r²SCAN gives Mn2NdBaO5 (P4/mmm) a net moment without 4f moments of 0.00 μB per formula unit.
r²SCAN+rVV10 gives CoPrSi (P4/nmm) a net moment without 4f moments of 0.00 μB per formula unit.